When tetragonal RhMoTa2 in P4/mmm, #123 is calculated with r²SCAN, the absolute value of the nuclear quadrupole coupling constant of molybdenum is 3.11 MHz, the highest pure quadrupole resonance frequency of molybdenum is 0.933 MHz, the Vzz(Rh) is -8.28 ×10²¹ V/m² and the asymmetry parameter η of the Rh EFG tensor is 0.00.

When monoclinic WNiHoNaO6 in P2_1, #4 is calculated with r²SCAN+U (remark: 4f moments left out), the relative change in magnetic moment per unit volumetric strain, (dM/M)/(dV/V) is 0.01 and the bulk modulus of elasticity is 152 GPa.

When La2Pt6ZnB in R-3m is calculated with r²SCAN, the L* value is 79, the CIELAB a* (+ red, − green) is -5, the CIELAB b* (+ yellow, − blue) is 4 and the metric chroma C*ab is 6.

We ran r²SCAN+rVV10 on monoclinic UY2Tl3Se6 in C2/m, #12 and found that its electron mass parallel to the a-axis is 0.67 m_0, its conduction-band effective mass along b is 0.70 m_0 and its effective mass of electrons along the ab-plane normal is 5.4 m_0.

We ran r²SCAN on tetragonal LaSrGe4 in I-4m2, #119 and found that its Ge–Ge nearest-neighbor distance is 2.39 Å, its La–Ge nearest-neighbor distance is 3.25 Å and its Sr–Ge nearest-neighbor distance is 3.27 Å.

We ran r²SCAN+rVV10 on C16H20CaO12P2 in P-1 and found that its modulus of rigidity (G) is 10.2 GPa, its Young's modulus E is 26.4 GPa, its transverse contraction ratio is 0.29, its ρ is 1.73 g/cm³, its bulk modulus of elasticity is 17.3 GPa and its elastic anisotropy (universal index) is 2.2.

When hexagonal Ni5Lu in P6/mmm, #191 is calculated with r²SCAN, the saturation magnetisation μ_0M_s is 0.29 T and the spin polarisation at the Fermi level is -52 %.

When tetragonal Al2Pt3Nb in P4/mmm, #123 is calculated with r²SCAN, the Im ε_inter at ħω = 3 eV is 15 and the Im ε_inter at ħω = 5 eV is 8.1.

We ran r²SCAN + SOC on monoclinic CuYTeS in P2_1/c, #14 and found that its spin-orbit-induced spin splitting in the valence band is 0.00 meV, its k-linear spin-splitting coefficient of the valence band is 0.00 eV Å, its spin splitting of the conduction band is 0.00 meV and its conduction-band spin-splitting coefficient α is 0.00 eV Å.

When monoclinic Sn3Ce4Si in Pm, #6 is calculated with r²SCAN, the partial DOS of Ce 5d states at EF per eV and Ce atom is 0.39, the partial DOS of Ce 4f states at EF per eV and Ce atom is 0.18, the partial DOS of Sn 5s states at EF per eV and Sn atom is 0.008, the partial DOS of Sn 5p states at EF per eV and Sn atom is 0.11 and the partial DOS of Si 3p states at EF per eV and Si atom is 0.11.

When BaFeC in P4/nmm is calculated with r²SCAN+rVV10, the Fe–C nearest-neighbor distance is 1.95 Å and the Ba–C nearest-neighbor distance is 3.15 Å.

When hexagonal ZnPdNd in P-62m, #189 is calculated with r²SCAN, the modulus of rigidity (G) is 27.9 GPa, the Young's modulus E is 75.6 GPa, the transverse contraction ratio is 0.36, the ρ is 8.39 g/cm³, the bulk modulus of elasticity is 87.1 GPa and the elastic anisotropy (universal index) is 0.23.

We ran r²SCAN on ScNbCo2 in P4/mmm and found that its bare plasma frequency ωpl is 3.53 eV, its root mean square (RMS) electron velocity on the Fermi surface is 3.78 ×10⁵ m/s, its product of electrical resistivity ρ and carrier mean free path λ is 16.5 ×10⁻¹⁶ Ω m², its lowest Drude plasma frequency is 2.69 eV, its maximum plasma frequency is 3.88 eV and its figure of merit ρλ along the optimal transport axis is 13.8 ×10⁻¹⁶ Ω m².

When half-Heusler NiZrSb is calculated with r²SCAN, the occupation n_4d per Zr atom is 3.2, the occupied Zr 4d band centre relative to EF is -3.37 eV, the occupation n_3d per Ni atom is 8.9, the occupied Ni 3d band centre relative to EF is -3.15 eV, the occupation n_5s per Sb atom is 1.5 and the occupied Sb 5s band centre relative to EF is -11.29 eV.

We ran r²SCAN+U on monoclinic MnZnAg2O4 in P2/m, #10 and found that its elastic stiffness C11 is 205 GPa, its elastic stiffness C12 is 75.5 GPa, its elastic stiffness C13 is 97.7 GPa, its elastic stiffness C22 is 237 GPa, its elastic stiffness C23 is 90.3 GPa and its elastic stiffness C33 is 413 GPa.

We ran r²SCAN+rVV10 on monoclinic Ge(SO4)2·2H2O in P2_1/c, #14 and found that its in-plane me* is 0.86 m_0, its electron DOS mass mde is 0.85 m_0, its conduction band effective density of states Nc at 300 K is 2e+19 cm⁻³, its energy of the next conduction band above the lowest one is 0.77 eV, its hole mass is 7.5 m_0 and its in-plane hole effective mass is 5.8 m_0.